DFT-PBEsol predicts that Ti diffusion along the coincidence interface of Cu(111) with bcc Ta(110) (heterointerface cell of 14:10 surface cells at 10.2°, Ta lattice strained to fit by 3.1% and -2.7%) (remark: the same calculation in r2SCAN missed its lab check; an idealized interface) has a Ti–V pair migration energy along [$\bar{1}$01] (Cu sites) of 1.08 eV and a Ti–V pair migration energy along [1$\bar{2}$1] (Cu sites) of 1.08 eV.